First-principles data

At the transition-state theory on rev-vdW-DF2//r²SCAN+rVV10 level, the reaction Ru(EtCp)2 → C14H17Ru* + H* (by C-H scission; Ru(EtCp)2 = bis(ethylcyclopentadienyl)ruthenium) at a full inhibitor layer of ethanethiol (bound by EtSH → C2H5S* + ½ H2; 6.1 per nm²), less one molecule per cell, on Cu (111), bare (A = 1.48 nm², P = 10 Pa) (remark: not checked against measurements; with estimated vibrations) shows a Arrhenius activation energy of the reaction from the adsorbed state (250 °C) of 1.48 eV, a log10 of the rate constant of the reaction from the adsorbed state in s⁻¹ (250 °C) of -0.4, a log10 of the reverse rate constant in s⁻¹ (250 °C) of 8.9 and a log10 of the reaction probability per collision (250 °C) of -13.2. According to transition-state theory on r²SCAN+rVV10, the reaction [C4H9O3P]H* + MoO2Cl2 → [C4H9O3P]MoO2Cl* + HCl at a full inhibitor layer of butylphosphonic acid (bound by BuPO3H2 + OH* → PC4H10O3* + H2O; 3.3 per nm²) on amorphous HfO2 with 6.7 OH/nm² (A = 1.19 nm², P = 10 Pa) (remark: not checked against measurements; an unconfirmed saddle; one patch of a glass that a learned potential made; with estimated vibrations) has a Arrhenius activation energy of the reaction from the adsorbed state (400 °C) of 0.74 eV, a log10 of the prefactor of the reaction from the adsorbed state in s⁻¹ (400 °C) of 13.3, a log10 of the rate constant of the reaction from the adsorbed state in s⁻¹ (400 °C) of 7.8, a log10 of the reverse rate constant in s⁻¹ (400 °C) of 10.7 and a log10 of the reaction probability per collision (400 °C) of -5.0. According to transition-state theory on r²SCAN+rVV10, the reaction MoCl5 → MoCl4* + Cl* on Rh (111), bare (A = 0.99 nm², P = 10 Pa) (remark: this method missed its lab check on sticking probabilities; r2SCAN+rVV10's magnetism here may be an artefact) has a Arrhenius activation energy of the reaction from the adsorbed state (250 °C) of 0.16 eV, a log10 of the prefactor of the reaction from the adsorbed state in s⁻¹ (250 °C) of 12.8, a log10 of the rate constant of the reaction from the adsorbed state in s⁻¹ (250 °C) of 11.2, a log10 of the reverse rate constant in s⁻¹ (250 °C) of 7.9 and a log10 of the forward rate per site in s⁻¹, ignoring the reverse reaction (250 °C) of 4.1. According to transition-state theory on rev-vdW-DF2//r²SCAN+rVV10, the reaction O-H* + MoF6 → O-MoF5* + HF at a full inhibitor layer of bis(dimethylamino)dimethylsilane (bound by SiMe2(NMe2)2 + H* → SiC4H12N* + C2H7N; 2.1 per nm²) on amorphous SiO2 with 4.1 OH/nm² (A = 1.45 nm², P = 10 Pa) (remark: not checked against measurements; one patch of a glass that a learned potential made; the slab has a lower form; with estimated vibrations) has a Arrhenius activation energy of the reaction from the adsorbed state (400 °C) of 1.35 eV, a log10 of the rate constant of the reaction from the adsorbed state in s⁻¹ (400 °C) of 0.8, a log10 of the reverse rate constant in s⁻¹ (400 °C) of 11.9 and a log10 of the reaction probability per collision (400 °C) of -11.2. At the transition-state theory on optB88-vdW//r²SCAN+rVV10 level, the reaction MoO2Br2 → MoO2Br* + Br* at a full inhibitor layer of butanethiol (bound by BuSH → C4H9S* + ½ H2; 5.6 per nm²) on bare TiN(100) slab (A = 1.78 nm², P = 10 Pa) (remark: not checked against measurements; from a constrained structure, not a true saddle; other bonds change too; the inhibitors move aside, over an unknown barrier; the reference layer relaxed to a lower form; the top may be a constrained point on the way into the layer; with estimated vibrations) shows a Arrhenius activation energy of the reaction from the adsorbed state (400 °C) of 1.38 eV, a log10 of the rate constant of the reaction from the adsorbed state in s⁻¹ (400 °C) of 2.3, a log10 of the reverse rate constant in s⁻¹ (400 °C) of -1.0 and a log10 of the forward rate per site in s⁻¹, ignoring the reverse reaction (400 °C) of -8.1. At the transition-state theory on optB88-vdW//r²SCAN+rVV10 level, the reaction [C6H5S]* + Mo(CO)6 → [C6H5S]Mo(CO)5* + CO at a full inhibitor layer of benzenethiol (bound by PhSH + OH* → C6H5S* + H2O; 2.7 per nm²), less one molecule per cell, on amorphous Al2O3 with 7.2 OH/nm² (A = 1.11 nm², P = 10 Pa) (remark: not checked against measurements; one patch of a glass that a learned potential made; the slab has a lower form; with estimated vibrations) shows a Arrhenius activation energy of the reaction from the adsorbed state (250 °C) of 1.03 eV, a log10 of the rate constant of the reaction from the adsorbed state in s⁻¹ (250 °C) of 3.2, a log10 of the reverse rate constant in s⁻¹ (250 °C) of 6.8 and a log10 of the reaction probability per collision (250 °C) of -6.9. At the transition-state theory on optB88-vdW//r²SCAN+rVV10 level, the reaction Hf(NMe2)4 → C8H23HfN4* + H* (by C-H scission; Hf(NMe2)4 = tetrakis(dimethylamido)hafnium) at a full inhibitor layer of 1-hexyne (bound by BuCCH → C6H9* + ½ H2; 6.3 per nm²), less one molecule per cell, on bare Ru(0001) (1.57 nm² cell, gas at 10 Pa) (remark: not checked against measurements; from a constrained structure, not a true saddle; with estimated vibrations) shows a Arrhenius activation energy of the reaction from the adsorbed state (250 °C) of 4.09 eV, a log10 of the rate constant of the reaction from the adsorbed state in s⁻¹ (250 °C) of -30.8 and a log10 of the reaction probability per collision (250 °C) of -43.4. At the transition-state theory on r²SCAN+rVV10 level, the reaction Ru(EtCp)2 → C14H17Ru* + H* (by C-H scission; Ru(EtCp)2 = bis(ethylcyclopentadienyl)ruthenium) at a full inhibitor layer of bis(dimethylamino)dimethylsilane (bound by SiMe2(NMe2)2 → SiC4H12N* + C2H6N*; 1.3 per nm²) on W (110), bare (A = 1.48 nm², P = 10 Pa) (remark: not checked against measurements; an unconfirmed saddle; the inhibitors move aside, over an unknown barrier; with estimated vibrations) shows a Arrhenius activation energy of the reaction from the adsorbed state (250 °C) of 1.05 eV, a log10 of the prefactor of the reaction from the adsorbed state in s⁻¹ (250 °C) of 12.6, a log10 of the rate constant of the reaction from the adsorbed state in s⁻¹ (250 °C) of 2.5, a log10 of the reverse rate constant in s⁻¹ (250 °C) of 2.5 and a log10 of the reaction probability per collision (250 °C) of -9.5. According to transition-state theory on optB88-vdW//r²SCAN+rVV10, the reaction Si-H* + BuSH → Si-SBu* + H2 (BuSH = butanethiol) on hydrogen-terminated 4H-SiC(0001) surface with one H bonded to each topmost Si (A = 0.98 nm², P = 10 Pa) (remark: r2SCAN+rVV10 missed its lab check on sticking probabilities; on the hexagonally stacked one of this polytype's two terraces) has a Arrhenius activation energy of the reaction from the adsorbed state (250 °C) of 2.18 eV, a log10 of the rate constant of the reaction from the adsorbed state in s⁻¹ (250 °C) of -9.2, a log10 of the reverse rate constant in s⁻¹ (250 °C) of -13.4 and a log10 of the reaction probability per collision (250 °C) of -21.8. At the transition-state theory on rev-vdW-DF2//r²SCAN+rVV10 level, the reaction O-H* + Ru(cymene)(chd) → O-Ru(cymene)(chd·H)* (Ru(cymene)(chd) = (1,3-cyclohexadiene)(p-cymene)ruthenium) on β-Si3N4(0001) with 6.0 OH/nm² and 6.0 NH/nm² (A = 1.50 nm², P = 10 Pa) (remark: this method missed its lab check on sticking probabilities; a lower path may exist; the slab has a lower form) shows a Arrhenius activation energy of the reaction from the adsorbed state (250 °C) of 1.38 eV, a log10 of the rate constant of the reaction from the adsorbed state in s⁻¹ (250 °C) of -0.2, a log10 of the reverse rate constant in s⁻¹ (250 °C) of 6.2 and a log10 of the forward rate per site in s⁻¹, ignoring the reverse reaction (250 °C) of -9.1. At the transition-state theory on rev-vdW-DF2//r²SCAN+rVV10 level, the reaction GeCl4 → GeCl3* + Cl* on Ge(100)-(2×1) with two H per dimer, one on each dimer atom (A = 1.28 nm², P = 10 Pa) (remark: this method missed its lab check on sticking probabilities; from a constrained structure, not a true saddle; with estimated vibrations) shows a Arrhenius activation energy of the reaction from the adsorbed state (250 °C) of 0.79 eV, a log10 of the rate constant of the reaction from the adsorbed state in s⁻¹ (250 °C) of 4.8, a log10 of the reverse rate constant in s⁻¹ (250 °C) of 0.8 and a log10 of the forward rate per site in s⁻¹, ignoring the reverse reaction (250 °C) of -4.8. At the transition-state theory on rev-vdW-DF2//r²SCAN+rVV10 level, the reaction [C6H6N]* + HfCl4 → Cl* + [C6H6N]HfCl3 at a full inhibitor layer of aniline (bound by aniline + OH* → C6H6N* + H2O; 4.3 per nm²), less one molecule per cell, on amorphous InGaZnO4 with 6.9 OH/nm² (A = 1.16 nm², P = 10 Pa) (remark: not checked against measurements; from a constrained structure, not a true saddle; one patch of a glass that a learned potential made; the slab has a lower form; with estimated vibrations) shows a Arrhenius activation energy of the reaction from the adsorbed state (250 °C) of 1.00 eV, a log10 of the rate constant of the reaction from the adsorbed state in s⁻¹ (250 °C) of 3.5, a log10 of the reverse rate constant in s⁻¹ (250 °C) of 10.5 and a log10 of the reaction probability per collision (250 °C) of -5.5. According to transition-state theory on optB88-vdW//r²SCAN+rVV10, the reaction SiH4 → SiH3* + H* on bare Si0.5Ge0.5(100) slab whose surface dimers are buckled with p(2×2) periodicity (A = 1.22 nm², P = 10 Pa) (remark: r2SCAN+rVV10 missed its lab check on sticking probabilities; a lower path may exist; one random arrangement of the alloy) has a Arrhenius activation energy of the reaction from the adsorbed state (250 °C) of 0.50 eV, a log10 of the rate constant of the reaction from the adsorbed state in s⁻¹ (250 °C) of 7.3, a log10 of the reverse rate constant in s⁻¹ (250 °C) of -4.4 and a log10 of the reaction probability per collision (250 °C) of -4.7. At the transition-state theory on ωB97M-V//r²SCAN+rVV10 level, the reaction Mo(MeCp)(CO)2(NO) → Mo(MeCp)(CO)(NO)* + CO (Mo(MeCp)(CO)2(NO) = dicarbonyl(methylcyclopentadienyl)(nitrosyl)molybdenum) on Si(100)-(2×1) with two H per dimer, one on each dimer atom (A = 1.18 nm², P = 10 Pa) (remark: r2SCAN+rVV10 missed its lab check on sticking probabilities) shows a Arrhenius activation energy of the reaction from the adsorbed state (250 °C) of 1.51 eV, a log10 of the rate constant of the reaction from the adsorbed state in s⁻¹ (250 °C) of -1.8, a log10 of the reverse rate constant in s⁻¹ (250 °C) of 1.6 and a log10 of the reaction probability per collision (250 °C) of -13.8. At the transition-state theory on rev-vdW-DF2//r²SCAN+rVV10 level, the reaction [C4H8O]H* + Hf(NMe2)4 → [C4H8O]Hf(NMe2)3* + HNMe2 (Hf(NMe2)4 = tetrakis(dimethylamido)hafnium) at a full inhibitor layer of butanal (bound by butanal + H* → C4H9O*; 3.0 per nm²) on hydroxylated monoclinic ZrO2(-111), with 4.5 bridging OH per nm² (1.33 nm² cell, gas at 10 Pa) (remark: not checked against measurements; from a constrained structure, not a true saddle; the top may be a constrained point on the way into the layer; with estimated vibrations) shows a Arrhenius activation energy of the reaction from the adsorbed state (250 °C) of 0.90 eV, a log10 of the rate constant of the reaction from the adsorbed state in s⁻¹ (250 °C) of -0.9, a log10 of the reverse rate constant in s⁻¹ (250 °C) of 3.2 and a log10 of the reaction probability per collision (250 °C) of -14.7. At the transition-state theory on r²SCAN+rVV10 level, the reaction MoO2Cl2 → MoO2Cl* + Cl* at a full inhibitor layer of chlorotrimethylsilane (bound by SiMe3Cl → SiC3H9* + Cl*; 2.0 per nm²) on Mo (110), bare (A = 1.54 nm², P = 10 Pa) (remark: not checked against measurements; an unconfirmed saddle; the inhibitors move aside, over an unknown barrier; with estimated vibrations) shows a Arrhenius activation energy of the reaction from the adsorbed state (400 °C) of 0.21 eV, a log10 of the prefactor of the reaction from the adsorbed state in s⁻¹ (400 °C) of 13.2, a log10 of the rate constant of the reaction from the adsorbed state in s⁻¹ (400 °C) of 11.7, a log10 of the reverse rate constant in s⁻¹ (400 °C) of 9.7 and a log10 of the forward rate per site in s⁻¹, ignoring the reverse reaction (400 °C) of 4.2.